At the r2SCAN+SOC level, Zr6N6TeS2 (space group P-31m) shows a m$_e$* of 0.42 m0.
According to rMS-RPBEl, monoclinic strontium orthovanadate (Sr$_3$V$_2$O$_8$) (space group C2) (remark: doubtful) has a m$_e$* of 2.23 m0.
At the rVV10 level, a 2D form of rhombohedral TeSe$_2$ (space group R$\bar{3}$m) (1-layer slab) shows a m$_e$* of 0.11 m0.
At the mBEEF level, monoclinic Ba$_2$Mg$_4$Te$_5$S (space group C2) shows a m$_e$* of 0.41 m0.
According to optB88-vdW, tetragonal Al$_4$PAs$_2$Sb (space group I$\bar{4}$) (remark: doubtful) has a m$_e$* of 0.20 m0.
At the AM05 level, cubic intermetallic Ti$_4$FeRu$_3$Al$_8$ (space group P$\bar{4}$3m) (remark: doubtful) shows a m$_e$* of 2.98 m0.
According to vdW-DF2, orthorhombic lead cadmium sulfide Pb$_4$CdS$_5$ (space group Immm) (remark: doubtful) has a m$_e$* of 0.22 m0.
At the hybrid DFT (HSE06) level, orthorhombic YTaN$_2$O (space group Pmc2$_1$) (remark: doubtful) shows a m$_e$* of 1.02 m0.
At the HISS+SOC level, a sheet of HfSeHBr (space group R3m) (2 layers) shows a m$_e$* of 1.42 m0.
At the DFT (LDA) level, Rb2CaBr4 (space group C2/m) shows a m$_e$* of 0.34 m0.
According to DFT-PBEsol, Al4InP3Sb2 (space group Imm2) (remark: doubtful) has a m$_e$* of 0.36 m0.
At the rSCAN level, a 2D form of CdCl2-type magnesium chloride (1-layer slab) shows a m$_e$* of 0.40 m0.
At the BEEF-vdW level, monoclinic NiSe$_4$S$_2$F$_2$ (space group Cm) shows a m$_e$* of 1.18 m0.
At the hybrid DFT (HSE06) level, monoclinic Ga$_2$Si$_2$O$_7$ (space group C2/m) shows a m$_e$* of 0.39 m0.
According to DFT-PBEsol, triclinic MgGa$_2$S$_2$Te$_2$ (space group P1) has a m$_e$* of 0.20 m0.
According to DFT-PBEsol, MgCd3Zn2Te4S2 (space group Cm) has a m$_e$* of 0.10 m0.
At the rev-vdW-DF2 level, triclinic Sn$_3$SiAs$_4$S$_4$ (space group P1) shows a m$_e$* of 0.41 m0.
At the rVV10 level, a 2D form of trigonal BeTlSbCl$_6$ (space group P3) (1-layer slab) shows a m$_e$* of 5.02 m0.
At the hybrid DFT (HSE06) level, tetragonal K$_2$Mg$_2$AsSb (space group P4mm) shows a m$_e$* of 0.18 m0.
According to PBEsol+D3, a 2D form of monoclinic indium gallium telluride InGa$_2$Te$_3$ (space group Cm) (2L) has a m$_e$* of 0.22 m0.
According to r2SCAN+D3(BJ), monoclinic As$_4$Te$_3$S$_3$ (space group Cm) (remark: doubtful) has a m$_e$* of 0.27 m0.
At the DFT-PBEsol level, triclinic Cu$_2$ZnSiTe$_2$Se$_2$ (space group P1) (remark: doubtful: the gap is so narrow that the bands may be inverted) shows a m$_e$* of 0.07 m0.
According to DFT (LDA), Hf2TiO6 (space group P42/mnm) (remark: doubtful) has a m$_e$* of 2.28 m0.
According to DFT-PBEsol, tetragonal rubidium gold sulfide RbAuS$_2$ (space group P4/mbm) has a m$_e$* of 0.65 m0.
According to DFT-PBEsol, tetragonal titanium orthosilicate (TiSiO$_4$) (space group I4$_1$/a) (remark: doubtful: it relaxed to a cell whose proportions differ from the given one's by over 8%) has a m$_e$* of 3.06 m0.
At the DFT (r2SCAN) level, orthorhombic Rb$_2$PdBrCl$_2$I (space group Amm2) shows a m$_e$* of 0.75 m0.
According to DFT-PBEsol, monoclinic rubidium tin trichloride (RbSnCl$_3$) (space group P2$_1$/m) has a m$_e$* of 3.11 m0.
At the DFT (r2SCAN) level, Li4Cd2Si2SeS5Te2 (space group P1) shows a m$_e$* of 0.27 m0.
At the DFT (r2SCAN) level, cubic FrKScAgCl$_6$ (space group F$\bar{4}$3m) (remark: doubtful) shows a m$_e$* of 3.27 m0.
According to DFT (r2SCAN), tetragonal Cs$_2$AgAuCl$_2$Br$_4$ (space group I4/mmm) has a m$_e$* of 0.32 m0.
According to BEEF-vdW, BaMo2F8 (space group Immm) (remark: not the ground state; doubtful) has a m$_e$* of 0.85 m0.
According to DFT (LDA), monoclinic In$_2$Ga$_2$SSe$_3$ (space group Pm) has a m$_e$* of 0.12 m0.